First-principles data

Ba3NCl3 (C2/m)
functional: r²SCAN+rVV10
field gradient Vzz (N): 1.66 ×10²¹ V/m²
field gradient's asymmetry (N): 0.33
quadrupole coupling size (N): 0.821 MHz
highest NQR line (N): 0.683 MHz

GaAgFr2F6 (Fm-3m)
functional: r2SCAN
mean Bader basin volume (Fr): 33.9 Å³
mean Bader basin volume (Ag): 19.6 Å³
mean Bader basin volume (Ga): 6.6 Å³
mean Bader basin volume (F): 13.7 Å³

Rb2K3OsO6 (C2/m)
functional: r2SCAN
electrons per atom (filled shells, O 2p): 5.0
band centre from the valence band top (filled shells, O 2p): -3.23 eV

SrPdCuGa (R3m)
functional: r2SCAN
formation energy: -0.51 eV/atom